## an extra Cl atom in amorphous Ru80P20, in one cell, at the most stable site, with nearby atoms Ru 2.34, Ru 2.37, Ru 2.40, Ru 2.54, Ru 2.62, Ru 2.98 Å away, without zero-point energy
RPBE on rescaled r2SCAN geometries results
remark: not checked against measurements; a site's energy may be too low, if the glass itself settled; a most stable site has a host atom moved to another place, and a lower one may have been missed; a learned potential made the glass
absorption energy per atom at the most stable site relative to Cl2 gas: 1.80 eV

## β-Si3N4, Pb dopant on a Si site, charge -1, spin 1/2, about Cs symmetry, nucleus: Si with 4 N at 1.70 to 1.73 Å, 5.89 Å from the atom with the most spin, mean of 2 alike
r2SCAN on HSE06 geometries results
remark: this charge is never the stable one
net spin within the atom's Voronoi cell: 0.003 electrons

## bare (010)-oriented β-Ga2O3 surface, Ga atom (in C2H6Ga; bonded to 2 C, and to 2 O of the surface) of reacted GaMe3 (split into C2H6Ga (on O) and CH3 (on Ga)), coverage 0.73 × 10¹⁴ cm⁻²
HSE06 ΔSCF on r2SCAN+rVV10 geometries results
remark: its lab check passed, but had no case like this; the surface is metastable, as it has a lower form; its calibration, in a metal, may not carry over; other products may be lower
Ga 2p3/2 BE (vs. E_vac of the adsorbate-free surface, one-point calibration to experiment): 1122.94 eV

## Zn2SnO4 (P4122) doped with 3.1×10^21 cm^-3 Ce on Sn sites (25% substitution), neutral dopants on a regular lattice, r2SCAN cell of the dopant-free crystal, SOC off
TASK on r2SCAN geometries results
remark: not checked against measurements
computed mean energy of the second-lowest impurity band in the gap above the valence band edge: 2.80 eV
computed lower band edge of the next-to-lowest impurity band in the gap, above EV: 2.76 eV
computed top of the second-lowest impurity band in the gap above the valence band edge: 2.82 eV
occupancy of the second-lowest band of impurity states in the forbidden gap: 0.0 %
Ce-projected weight of the second-lowest impurity band within the bandgap: 97 %
cerium-neighbour weight of the 2nd-lowest impurity band in the gap: 2 %

## amorphous 1:2:1 indium-gallium-zinc oxide, O atom (neighbours Ga at 1.85 Å (which has 4 O), Ga at 1.92 Å (5 O), In at 2.06 Å (4 O)), no defects, quench #6
r2SCAN results
remark: not checked against measurements; a learned potential made the glass
initial-state O 1s core-level shift (CLS) from the mean O binding energy in the defect-free film: -0.08 eV

## tetragonal Ru2Al3 (I4/mmm), interstitial P (P_i) diffusion, along the fastest axis, which lies in the (001) plane, P2 pressure of 1 bar, dilute-solution approximation, ignoring compound phases
r2SCAN + harmonic transition-state theory results
remark: not checked against measurements
common logarithm of the permeability coefficient in atoms per metre per second at 100 °C: -22.5
common logarithm of the permeability coefficient in atoms per metre per second at 400 °C: -4.8
common logarithm of the permeability coefficient in atoms per metre per second at 800 °C: 3.4

## cubic RuSi (Pm-3m), uniaxial deformation normal to the (100) planes, Poisson effect suppressed
r2SCAN results
remark: run without spin, though a magnetic state lies lower at the highest stress; past the first instability in r2SCAN
interatomic distance for the most elongated Ru–Ru neighbor pair under 12% tensile strain: 3.263 Å
interatomic distance for the most elongated Ru–Ru neighbor pair under 15% tensile strain: 3.350 Å
interatomic distance for the most elongated Ru–Ru neighbor pair under 18% tensile strain: 3.438 Å
interatomic distance for the most elongated Ru–Ru neighbor pair under 21% tensile strain: 3.525 Å
interatomic distance for the most elongated Ru–Ru neighbor pair under 24% tensile strain: 3.612 Å
interatomic distance for the most elongated Ru–Ru neighbor pair under 27% tensile strain: 3.700 Å

## hydroxylated (0001) slab of wurtzite ZnO (bridging OH: 5.6 nm⁻²), surface Zn atom (bonded to 3 O, and to N of the adsorbate; 1.2 Å below the adsorbate-free surface's top heavy atom; one of 2 alike) beside intact adsorbed SiMe2(NMe2)2, coverage 0.92 × 10¹⁴ cm⁻²
r2SCAN+rVV10 results
remark: the slab has an unscreened polarization field; a bond of the surface opens
length of the shortest zinc–oxygen bond: 1.96 Å
longest Zn-O bond distance: 2.00 Å
surface–adsorbate Zn–N bond length: 2.11 Å

## bare a-HfO2, etch step *OH + *OH → *O + H2O(g) (H2O forming from OH and a neighbouring OH; once the site has reacted with 2 HBr), periodic surface cell, 1.19 nm² in area
r2SCAN+rVV10 results
remark: not checked against measurements; a higher saddle may lie on the way; one patch of a glass that a learned potential made; the initial surface may have a lower form
largest cumulative energy rise from any state to a later one on the reaction and desorption pathway: 1.77 eV

## cubic AuAl2 (Fm-3m), vacancy-mediated migration of Ag, Al-substitutional, in a pair with V_Al, rich limits at Δμi = 0 or zero vacancy formation energy, whichever is reached first, without other compounds
r2SCAN results
remark: this method missed its lab check; diffusion in real samples may be far faster
Au-rich activation energy for diffusion via equilibrium vacancies: 2.12 eV
Al-rich activation energy for diffusion via equilibrium vacancies: 2.85 eV

## monoclinic HfO2(010) between Mo(110) electrodes with 5.6 more O per nm², O atom (bonded to 1 Hf at 1.97 Å and 2 Mo at 2.00 to 2.08 Å; 4.1 Å from the defect's centre; 1.2 Å outside the electrode's outer plane) at Al on Hf's site (3.3 Å into the monoclinic HfO2(010) from the electrode's outer plane) in a stack
r2SCAN ΔSCF results
remark: atoms' shifts narrowly missed their lab check; one small model of the interface; atoms move off their sites; the shift's zero is unsure by a few tenths of an eV
binding-energy shift of the O 1s photoelectron line from its mean position in defect-free m-HfO2(010) at 3–5.5 Å from the metal: -0.22 eV

## α-Ge, In substitutional adjacent to a Ga substitutional, net magnetization 1 μB (q = -1), 0 μB (q = -2)
HSE06 results
remark: the pair isn't bound at some charges; such energies were too low in their lab check
vertical emission energy for radiative capture of an electron by the defect in charge state -1: 0.21 eV
vertical valence-band-to-defect transition energy, initial charge -1: 0.58 eV

## the aqueous cleavage of the Si-N bond of Si(NH2)3-N(SiH3)2 (a cluster model of silicon nitride) by HF with H3PO4, 3 further explicit waters, etchant at 1 mol/L, its parts already together, associative path
ωB97M-V/C-PCM//B3LYP-D4 results
remark: this method missed its lab check
Gibbs free energy change at 25 °C on going from the separated reactants to transition state 4 (breaking of the Si-F bond): -13.8 kJ/mol
G_rel of the 4th intermediate (adduct, 25 °C, separated reactants as reference): -19.1 kJ/mol
Gibbs free energy at 25 °C of adduct intermediate Int5 referenced to the infinitely separated reactants: -43.4 kJ/mol
relative Gibbs energy of adduct IM6 at 25 °C (separated reactants = 0): -96.7 kJ/mol
ΔG_rel(TS7) vs. separated reactants, Si-O dissociation, 25 °C: -20.4 kJ/mol
free energy of the seventh intermediate, an adduct, with respect to the isolated reactants at 25 °C: -44.2 kJ/mol

## β-phase PbF2(111), ligand transfer F* + Si(CH3)4 → CH3* + SiF(CH3)3, which hands CH3 to a top Pb atom (originally bonded to 7 F), periodic surface cell, 1.35 nm² in area
r2SCAN+rVV10 results
remark: not checked against measurements; a surface atom is also pulled from its site; may include a rearrangement of the surface
energy change of reaction, separated reactants to products after desorption: 0.80 eV
ΔE from separated reactants to adsorbed products, prior to desorption: 0.26 eV
desorption energy (E_des) of the gas-phase product: 0.54 eV

## suspended 12-cation-layer-thick TiO2 membrane cut parallel to the (110) plane of anatase (I41/amd), 3 H2O adsorbed on each surface per 25 Å² cell
r2SCAN+rVV10 results
remark: not checked against measurements; these methods wrongly put other TiO2 phases below rutile
E − E(bulk P42/mnm rutile + free H2O) at 0 K: -207.7 meV per cation
energy of the parent bulk crystal relative to bulk rutile (P42/mnm): -4.3 meV per cation

## reconstructed a-Al2O3 surface with OH, further modified with 3.6 HF per nm², recoil ejection of AlF from the surface, outward kick normal to the surface on all of AlF including shared ligands, 5 Al-O and 1 F-Al bonds to the surface, Al 3.63 Å below the highest atom, A = 1.11 nm², T = 0 K
r2SCAN molecular dynamics results
remark: not checked against measurements; it passes close to another atom; a learned potential made the glass; the threshold for a recoil of one of its atoms alone could be quite different
recoil energy threshold for removal of Al as AlF(OH): 24.3 eV

## saddle-point configuration for an inward N hop at the Mo(111) surface, N overlayer of areal density 9.7 nm⁻² (5 atoms per cell), most weakly held atom between its optimal sites on the surface and no more than 2.15 Å beneath it, remainder left adsorbed
rev-vdW-DF2 results
remark: the layer reconstructs the surface, and other reconstructions may be lower; a whole plane shifted sideways, so it may depend on the slab's size; the saddle leads to a state with another adatom moved
maximum displacement of a substrate atom due to all N atoms in the supercell: 1.99 Å
energy cost of the host-lattice distortion caused by all N atoms in the cell together: 5.30 eV

## tetragonal rutile SnO2, H interstitial adjacent to a Zn dopant on a Sn site, charge -1, C1 symmetry, local vibrational mode: the highest of 2, mainly a stretch of O-H
HSE06 at r2SCAN's lattice results
remark: rough, as the stretch pulls hard on its neighbours
harm. freq.: 3514 cm⁻¹

## CH3CCHC(CH3)O adsorbed on Co/Si-terminated CoSi2(110)
rev-vdW-DF2 results
remark: this method missed its lab check
ΔEf (vs. CH4(g), H2O(g), H2(g)): 3.66 eV

## the aqueous cleavage of the Zr-N bond of ZrF3-NH2 (a cluster model of the oxidised surface of a nitride of Zr) by HF, 3 further explicit waters, etchant at 1 mol/L, a path on which the metal first binds the new group
B3LYP-D4/C-PCM results
remark: this method missed its lab check; the metal has fewer neighbors than in many solids, so may react far more easily than its film; the metal may hold too few waters; ωB97M-V's barriers on metals are below measured ones
free energy rise between the two structures that determine the ωB97M-V barrier (25 °C): 46.2 kJ/mol

## HF* → F* + H* on F-precovered Ru(0001) (11.8 F atoms/nm²), slab area 1.02 × 10⁻¹⁴ cm² per cell
harmonic transition-state theory on optB88-vdW//rev-vdW-DF2 results
remark: the same calculation in rev-vdW-DF2 missed its lab check on clean surfaces' barriers
lg(k_rev/s⁻¹) at 300 °C, site-normalised, unit coverages: 8.3
log10(sr) at 300 °C, with sr the reactive sticking coefficient without blocking by the layer: -11.4

## excess hydrogen atom in a-W36Si14N50, averaged over cells, excluding ZPE
r2SCAN results
remark: not checked against measurements; a site's energy may be too low, if the glass itself settled; a learned potential made the glass
absorption energy per atom at the most stable site relative to H2 gas: -0.53 eV

## bare GaN(10-10) surface, band of the Ga-N stretch of N bonded to three Ga and Hf (one mode per cell) at the reacting site after the step Hf(NMe2)4 → Hf(NMe2)3* + NMe2*, computational cell 1.0 nm² in area
r2SCAN+rVV10 results
remark: the product may have lower forms
average length of the bonds undergoing the stretching vibration: 1.988 Å
Cartesian interatomic force constant along the bond: 6.4 eV/Å²
contribution of the assigned motion to the band: 65 %

## bare Ir(111), Cl atom (bonded to 3 Ir of the surface) of the adsorbed product of the step TiCl4 → TiCl3* + Cl*, coverage 0.98 per nm²
r2SCAN ΔSCF on r2SCAN+rVV10 geometries results
remark: its lab check passed, but had no case like this; the product may have lower forms
Cl 2p3/2 binding energy (referenced to the Fermi level, calibrated to one measured line): 198.73 eV

## pristine p(2×2)-reconstructed Si(100) with buckled dimers, C atom (bonded to 3 H and Si; one of 3 alike) of intact adsorbed SiMe3(NMe2), coverage 0.85 × 10¹⁴ cm⁻²
r2SCAN ΔSCF on r2SCAN+rVV10 geometries results
remark: not checked against measurements
C 1s CLS (reference: C bonded to 3 H and 1 Si in gaseous TMSDMA): 0.02 eV

## F/InP(110) with 20.4 F atoms nm⁻² adsorbed on the originally clean surface, removal of one surface atom as PF3(g), periodic surface cell, 1.47 nm² in area
r2SCAN+rVV10 results
remark: not checked against measurements; a rebuilt layer, which a real surface needn't reach; an upper bound
lowest-energy removal cost among the sites examined, any ligands taken off the surface: 0.49 eV

## amorphous 2:1:3 indium-gallium-zinc oxide, In atom (neighbours O at 2.13, 2.19, 2.19, 2.22 and 2.23 Å; H at 1.97 Å; nearest metal Zn at 2.96 Å; 1.97 Å from the defect) at an O vacancy holding one H (charge +1; as H on metal; the missing O was bonded to 4 In; nearest metals In at 2.1 Å, In at 2.2 Å, In at 2.4 Å, In at 2.7 Å and Zn at 3.0 Å)
r2SCAN results
remark: not checked against measurements; a learned potential made the glass; without the cell's charged background, about 0.2 eV higher per unit of positive charge; with the core hole its sign may differ
initial-state In 1s core-level shift (CLS) from the mean In binding energy in the defect-free film: -0.04 eV
In 1s binding energy shift in the initial-state approximation, relative to the same atom without the defect: 0.34 eV

## wurtzite AlN, missing N atom adjacent to a Be dopant on an Al site, charge +1, spin 1/2, about Cs symmetry, nucleus: Al with 3 N at 1.82 to 1.83 Å, 3.45 Å from the atom with the most spin
PBEsol on HSE06 geometries results
quadrupole coupling constant CQ(²⁷Al): 26.1 MHz
net spin within the atom's Voronoi cell: 0.142 electrons

## wurtzite AlN with Mg on 25% of the cation sites and W on 8.33% of the cation sites, stress-free, one quasi-random Al32Mg12W4N48 cell, lowest unconstrained path found for polarization reversal in 48 formula units
r2SCAN+rVV10 results
transition-state cell volume normalized per cation site: 22.62 Å3
c/a at the transition state: 1.557
computed band gap (at the transition state): 0.4 eV

## CuAu-I ordered InGaAs2 (P-4m2), Au on Ga's site, net spin 0 μB at charge 0 and 1 μB at charge -1
HSE06 results
remark: the spin is unsure
configuration coordinate displacement ΔQ for the 0/-1 transition: 2.11 amu^½ Å
max. atomic displacement, 0/-1: 0.07 Å

## HfO2 in the orthorhombic Pbcn structure with 3.12% Y and 3.12% P substitution on the cation sublattice, stress-free, Hf30YPO64 SQS supercell, one configuration
r2SCAN+rVV10 results
effective number of nearest neighbors of Y: 5.8
average bond length of Y: 2.221 Å
effective number of nearest neighbors of Hf: 5.7
average bond length of Hf: 2.076 Å
effective number of nearest neighbors of P: 4.0
average bond length of P: 1.583 Å

## aqueous conversion of [La(H3SiO4)(OH)(H2O)6]⁺ (square antiprismatic, singlet, ligand bound by 1 O, protonated at O ×3) to [La(H3SiO4)(OH)(H2O)4]⁺ (octahedral, singlet, ligand bound by 1 O, protonated at O ×3), balanced by liquid water; ligand, in any protonation state: silicate
r2SCAN-D4/SMD//B3LYP-D4 with no outer waters results
remark: not checked against measurements
ΔG° at 25 °C: 25.8 kJ/mol